Calculated properties

formula & case & functional & remark & result \\
\hline
an N vacancy near the interface of Si3N4 on the polar faces of GaN & 3.9 Å into the GaN from interface 1, the Ga face, (0001), of GaN against Si3N4, at a site bonded to 4 Ga & HSE06 & one site in one model & net spin moment of the cell at charge -1 0.00 μB; smallest Ga-Ga interatomic distance across the vacant site (charge state -1) 2.66 Å \\
interstitial H near the interface of SiO$_{2}$ on Si$_{0.5}$Ge$_{0.5}$(001) strained to Si & z = 1.8 Å into a-SiO$_{2}$ (z = 0 at interface 1), nearest bonded atoms 1 Si at q = +1 and 1 Si at q = -1 & HSE06 & one site in one model & net spin moment of the cell at charge +1 0.00 μB; nearest-neighbour distance of the H atom (H–Si), q = +1 1.493 Å; IAO charge on the hydrogen atom (q = +1) -0.22 e \\
one S atom on free-standing monolayer h-BN with a single N vacancy & the relaxed defect's two sides differ, and one is called the upper, at the transition state for passing through & RPBE-D3(0) on r2SCAN+rVV10 geometries & - & net magnetic moment 1 μB \\
Cl on S's site in free-standing monolayer 1T-PtS2 & - & HSE06 & the spin is unsure; such sites, shapes and spins missed their lab check & M$_{tot}$ (spin only, q = -1) 2 μB \\